## Nb4Zn2C (space group Fd-3m)
DFT (r2SCAN) results
cell volume per atom: 14.9 Å3/atom

## Tl2LaAcSe4 (space group P2/m)
r²SCAN+rVV10 results
cell volume per atom: 32.8 Å3/atom

## MoRhPt (space group Imm2)
DFT (r2SCAN) results
cell volume per atom: 14.7 Å3/atom

## C<sub>7</sub>H<sub>5</sub>ClN<sub>4</sub>O (space group P2<sub>1</sub>/c)
r²SCAN+rVV10 results
cell volume per atom: 10.9 Å3/atom

## eta-Mo<sub>4</sub>Co<sub>2</sub>C
DFT (r2SCAN) results
cell volume per atom: 12.7 Å3/atom

## NiSnF<sub>4</sub> (space group C2)
r²SCAN+U+rVV10 results
cell volume per atom: 13.8 Å3/atom

## Sr<sub>6</sub>AmO<sub>8</sub> (space group Fm-3m)
DFT (r2SCAN) results
cell volume per atom: 18.0 Å3/atom

## Sc<sub>3</sub>Zn<sub>2</sub>In (space group P4/mmm)
DFT (r2SCAN) results
cell volume per atom: 19.7 Å3/atom

## Fe3Pt7 (space group C2/m)
DFT (r2SCAN) results
cell volume per atom: 14.6 Å3/atom

## Zn<sub>8</sub>Al (space group I4/mmm)
DFT (r2SCAN) results
cell volume per atom: 15.0 Å3/atom

## Ba<sub>2</sub>PdPt<sub>3</sub>Sn<sub>4</sub> (space group P-4m2)
DFT (r2SCAN) results
cell volume per atom: 24.3 Å3/atom

## SrMg<sub>6</sub>Ni<sub>6</sub> (space group Immm)
DFT (r2SCAN) results
cell volume per atom: 15.8 Å3/atom

## Rb<sub>3</sub>NaS<sub>2</sub> (space group Ibam)
r²SCAN+rVV10 results
cell volume per atom: 32.2 Å3/atom

## Cs<sub>3</sub>U<sub>2</sub>SCl<sub>10</sub> (space group I4/mmm)
r²SCAN+U results
cell volume per atom: 36.9 Å3/atom

## BaAu(HF2)F4 (space group P-1)
DFT (r2SCAN) results
cell volume per atom: 15.0 Å3/atom

## Co<sub>4</sub>PtIn<sub>5</sub> (space group P4/mmm)
DFT (r2SCAN) results
cell volume per atom: 15.8 Å3/atom